Simulation summary

| Formula | Symmetry | Case | Functional | Remark | Result |
|---|---|---|---|---|---|
| NTa | P-6m2 | F bound to the N vacancy, F next to 6 Ta and 8 N, including the vacancy's formation, F taken from F2 gas, removed N referred to the pure element | PBEsol on rescaled r2SCAN geometries | not checked against measurements | E_sol (no ZPE) 3.01 eV; zero-point-corrected dissolution energy (zero-point term from r²SCAN) 3.04 eV |
| product complex for the gas-phase protonolysis reaction MoOF4 + HI → MoOF3I + HF | - | singlet | ωB97X-D3(BJ) | - | ΔS with respect to the free reactants at 298 K and 1 bar -117.7 J/(mol K); total Hirshfeld charge of the reactant 1 fragment -0.07 e |
| Nb5P4Pd4 | I4/m | r2SCAN structure | LAK + Boltzmann transport with a constant mean free path | not checked against measurements | orbital MR (B ⊥ I, Bλ = 100 T nm, three-axis average) 2.6 %; orbital MR (B ⊥ I, Bλ = 1000 T nm, three-axis average) 68 %; longitudinal orbital MR ratio [ρ(B) − ρ(0)]/ρ(0) at Bℓ = 100 T nm, three-axis mean 1.0 %; longitudinal orbital MR ratio [ρ(B) − ρ(0)]/ρ(0) at Bℓ = 1000 T nm, three-axis mean 22 % |
| single H atom adsorbed on a suspended 2H-WSe2 monolayer | - | - | HSE06 | the same atoms are lower as another defect; such values missed their lab check | ε(+1/0) − Ev 0.92 eV; Ec − ε(+1/0) 1.16 eV; absolute (+1/0) transition level (vacuum level = 0) -4.55 eV; ε(0/−1) − Ev 1.72 eV; Ec − ε(0/−1) 0.36 eV; absolute (0/-1) transition level (vacuum level = 0) -3.76 eV |
| interstitial O in amorphous In-Ga-Zn-O with an In:Ga:Zn atomic ratio of 2:3:1 | - | charge 0, as a peroxide ion, with O bonded to Ga at 2.06 Å, Ga at 2.24 Å, In at 2.28 Å, and O bonded to In at 2.19 Å, In at 2.45 Å | r2SCAN | a learned potential made the glass | bond distance R_O–O 1.480 Å; maximum harmonic wavenumber ν̃_max of the defect atoms, host held fixed 848 cm-1; average partial charge of that oxygen from Bader analysis -0.70 e |
| the reaction Cu(hfac)2* → Cu(hfac)* + hfac* on Al-terminated θ-CuAl2(001) precovered with 15.9 Al per nm² | - | 1.83 nm² cell, hfac: hexafluoroacetylacetonate | harmonic transition-state theory on r2SCAN+rVV10//rev-vdW-DF2 | the same calculation in rev-vdW-DF2 missed its lab check on clean surfaces' barriers; it may split as it lands; may be too fast, as any rise to the separated fragments isn't counted | log10(k1/s⁻¹), forward step, T = 200 °C 10.8; log10(k1/s⁻¹), forward step, T = 300 °C 11.0; log10(k1/s⁻¹), forward step, T = 400 °C 11.2 |
| RuF4* dissociation into RuF3* and F* on Al-terminated RuAl(100) with 4.7 preadsorbed I atoms per nm² | - | 1.07 nm² cell | optB88-vdW//rev-vdW-DF2 | this method puts whole depositions too far uphill | ΔE_rxn (species adsorbed separately) -0.87 eV |
| free-standing (01-12)-cut membrane of corundum-structured Ga2O3 (R-3c) comprising 8 cationic layers | - | indexed on a 5.0 × 5.0 × 13.4 Å cell, with 1 HF taken up on each face per 27 Å² cell | r2SCAN on r2SCAN+rVV10 geometries | not checked against measurements | surface energy γ (mean of both faces, relative to the crystal and free HF at 0 K) 0.44 J/m^2; energy relative to the bulk β (C2/m) phase and free HF at 0 K 119.4 meV per cation; energy of the crystal that it was cut from relative to the bulk β (C2/m) phase 28.6 meV per cation; integral adsorption energy per HF, starting from the uncovered film (negative for exothermic uptake) -1.821 eV |